DFT results

capacitor at V = 0 (film: wurtzite Al0.67Sc0.33N (0001), both electrodes: RuAl (001) with Ru termination), 8 cation planes thick, ordered alloy with zigzag chains of the rarer cation, CsCl-type RuAl strained to fit the film, abrupt single-domain model, polarized from bottom to top, with one N moved from the film's outermost layer into the electrode at the top interface, one per 83 Å², neutral cell by r2SCAN+rVV10 (remark: not checked against measurements; the electrode is strained by up to 5.5%) => ΔE for N transfer (film → electrode) 3.11 eV, Bader electron transfer from the defect to the bottom electrode atoms 0.46, net electrons gained by the top electrode's host atoms from the defect (QTAIM) -0.98, moved-N Bader charge -1.61 e, depth of the relocated N measured from the electrode's first metal plane into the electrode 3.00 angstrom
capacitor at V = 0 (film: wurtzite Al0.67Sc0.33N (0001), both electrodes: TiN (111) with Ti termination), 8 cation planes thick, ordered alloy with zigzag chains of the rarer cation, rock-salt TiN strained to fit the film, abrupt single-domain model, polarized from bottom to top, with one N moved from the film's outermost layer into the electrode at the bottom interface, one per 55 Å², neutral cell by LDA on r2SCAN+rVV10 geometries (remark: not checked against measurements; the electrode is strained by up to 5.6%) => ΔE for N transfer (film → electrode) 8.42 eV